Simulation summary

Within r2SCAN, CrMnV₄ (P4/mmm) (+2.4% biaxial strain in (100), no Poisson relaxation) is found to have an average nearest-neighbor distance ⟨dNN⟩ of 2.521 Å, a distance from chromium to the closest atom in its first coordination shell of 2.528 Å and a maximum distance from Cr to its first-shell neighbors of 2.528 Å.
In₂MgN₄Sn (I4̄2m) (constrained to the MgIn₂GeN₄ lattice) was studied in r2SCAN, where its average nearest-neighbor distance ⟨dNN⟩ equals 2.048 Å and its average nearest-neighbor distance at the 4-coordinate Sn site equals 2.035 Å.
Au₄Sc₃ (I4/mmm) (constrained to the Sc₃Cu₄ lattice) was studied in r2SCAN, where its average nearest-neighbor distance ⟨dNN⟩ equals 2.693 Å and its mean distance between the Au site and its first-shell neighbors equals 2.874 Å.
Within HSE06, Al₄C₄Si (P6₃mc) (-3% biaxial strain in (0001), no Poisson relaxation) is found to have an average nearest-neighbor distance ⟨dNN⟩ of 1.904 Å, a distance from aluminum to the closest atom in its first coordination shell of 1.863 Å and a maximum distance from Al to its first-shell neighbors of 2.092 Å.
Within HSE06, HgGa4As4Se (R3m) (+3.6% uniaxial strain along [1-100], other dimensions held) is found to have an average nearest-neighbor distance ⟨dNN⟩ of 2.480 Å, a distance from mercury to the closest atom in its first coordination shell of 2.568 Å and a maximum distance from Hg to its first-shell neighbors of 2.706 Å.
Al₄InN₂P₃ (R3m) (+2% biaxial strain in (0001), no Poisson relaxation) was studied in HSE06, where its average nearest-neighbor distance ⟨dNN⟩ equals 2.129 Å, its distance from phosphorus to the closest atom in its first coordination shell equals 2.320 Å and its maximum distance from P to its first-shell neighbors equals 2.554 Å.
O₃SnTi (I4/m) (constrained to the PbTiO₃ lattice) was studied in r2SCAN, where its average nearest-neighbor distance ⟨dNN⟩ equals 1.900 Å and its average nearest-neighbor distance at the 5-coordinate Sn site equals 2.426 Å.
A sheet of AgAs2BiSe6 was studied in PBEsol, where its average nearest-neighbor distance ⟨dNN⟩ equals 2.441 Å, its thickness between the outermost atoms equals 3.584 Å, its cell length a equals 6.652 Å and its average nearest-neighbor distance at the 4-coordinate As site equals 2.391 Å.
FePt3 (R-3m) (on the lattice of MoPt3) was studied in r2SCAN, where its average nearest-neighbor distance ⟨dNN⟩ equals 2.685 Å and its average nearest-neighbor distance at the 12-coordinate Fe site equals 2.715 Å.
Within r2SCAN, NbSi₄Ti₂V (Pmmm) (-4.5% biaxial strain in (010), no Poisson relaxation) is found to have an average nearest-neighbor distance ⟨dNN⟩ of 2.427 Å, a distance from silicon to the closest atom in its first coordination shell of 2.401 Å and a maximum distance from Si to its first-shell neighbors of 2.866 Å.
F₆NiTa (Fm3̄m) (constrained to the PdTaF₆ lattice) was studied in r2SCAN, where its average nearest-neighbor distance ⟨dNN⟩ equals 1.986 Å and its average nearest-neighbor distance at the 6-coordinate Ni site equals 2.358 Å.
Within r2SCAN, zinc metasilicate (ZnSiO₃) (Pnma) (constrained to the ZnGeO₃ lattice) is found to have an average nearest-neighbor distance ⟨dNN⟩ of 1.893 Å and an average nearest-neighbor distance at the 6-coordinate Si site of 1.872 Å.
NiSi (Pmmn) (+3.6% shear strain between [100] and [001]) was studied in r2SCAN, where its average nearest-neighbor distance ⟨dNN⟩ equals 2.333 Å, its distance from nickel to the closest atom in its first coordination shell equals 2.333 Å and its maximum distance from Ni to its first-shell neighbors equals 2.694 Å.
Within r2SCAN, Ca₃LaTe₄ (Cmmm) (constrained to the Ca₃LaSe₄ lattice) is found to have an average nearest-neighbor distance ⟨dNN⟩ of 2.960 Å and an average nearest-neighbor distance at the 6-coordinate Te site of 2.992 Å.
CoGeW (Pnma) (constrained to the TiCoGe lattice) was studied in r2SCAN, where its average nearest-neighbor distance ⟨dNN⟩ equals 2.412 Å and its average nearest-neighbor distance at the 8-coordinate W site equals 2.722 Å.
Co₂FeSi (P4/mmm) (constrained to the FeCo₂Ga lattice) was studied in PBEsol, where its average nearest-neighbor distance ⟨dNN⟩ equals 2.443 Å and its average nearest-neighbor distance at the 8-coordinate Si site equals 2.443 Å.
TaN (P-62m) (+2.4% shear strain between [1-100] and [11-20]) was studied in r2SCAN, where its average nearest-neighbor distance ⟨dNN⟩ equals 2.081 Å, its distance from nitrogen to the closest atom in its first coordination shell equals 2.034 Å and its maximum distance from N to its first-shell neighbors equals 2.175 Å.
Within r2SCAN, IrPdRaSe₆ (P6̄m2) is found to have an average nearest-neighbor distance ⟨dNN⟩ of 2.612 Å and an average nearest-neighbor distance at the 6-coordinate Pd site of 2.517 Å.
C₅H₄N₂Se₂ (P2₁/m) (+2% biaxial strain in (010), no Poisson relaxation) was studied in r²SCAN+D3(BJ), where its average nearest-neighbor distance ⟨dNN⟩ equals 1.260 Å, its distance from hydrogen to the closest atom in its first coordination shell equals 1.025 Å and its maximum distance from H to its first-shell neighbors equals 1.085 Å.
C₄H₁₄Br₂CoN₂O₆ (P2₁/c) (constrained to the C₄H₁₄Cl₂CoN₂O₆ lattice) was studied in PBEsol, where its average nearest-neighbor distance ⟨dNN⟩ equals 1.180 Å and its average nearest-neighbor distance at the 5-coordinate Br site equals 2.402 Å.
Within r2SCAN, CaMgSb (I4/mmm) (-3% [001] uniaxial strain, lateral dimensions fixed) is found to have an average nearest-neighbor distance ⟨dNN⟩ of 3.075 Å, a distance from antimony to the closest atom in its first coordination shell of 3.044 Å and a maximum distance from Sb to its first-shell neighbors of 3.202 Å.
Within r²SCAN+D3(BJ), BiSbSe₂Te (P3m1) (constrained to the InSbSe₂Te lattice) is found to have an average nearest-neighbor distance ⟨dNN⟩ of 2.899 Å and an average nearest-neighbor distance at the 6-coordinate Bi site of 2.919 Å.
scheelite hafnium germanate (strained +4.5% in shear between [110] and [001]) was studied in HSE06 (remark: doubtful: two programs disagree under PBEsol), where its average nearest-neighbor distance ⟨dNN⟩ equals 1.823 Å, its distance from oxygen to the closest atom in its first coordination shell equals 1.765 Å and its maximum distance from O to its first-shell neighbors equals 1.768 Å.
Within PBEsol, Mn2RuAuSb2 (P-4m2) (+3% uniaxial strain along [110], other dimensions held) is found to have an average nearest-neighbor distance ⟨dNN⟩ of 2.645 Å, a distance from antimony to the closest atom in its first coordination shell of 2.617 Å and a maximum distance from Sb to its first-shell neighbors of 3.326 Å.